First-principles data

[r2SCAN+rVV10] CuFr2S4V (Fddd): heat of formation = -1.2 eV/atom